Calculated properties

formula; space group; functional; density [g/cm³]; mean distance to the nearest neighbour [Å]; lattice constant a [Å]; lattice constant c [Å]
MgTl₂HfTe₄; P4/nbm; r²SCAN; 6.824; 2.959; 8.751; 7.130